First-principles data

Compound  Symmetry  Functional  Energy of mixing from In3Ga2Al3P8 and In3Ga2Al3N8 in the Cm structure [meV/atom]
In₃Ga₂Al₃P₇N  Cm  GGA-PBEsol  79.30